DFT results

With rSCAN, we obtain for Na4K2RbCsSe4 (space group #107) a mean electron effective mass of 0.27 m_e.

Calculations on an ultrathin sheet of Sb4S2SeTe3 (space group #8) (1 layer) with r²SCAN+D3(BJ) (remark: doubtful) yield a mean electron effective mass of 0.51 m_e.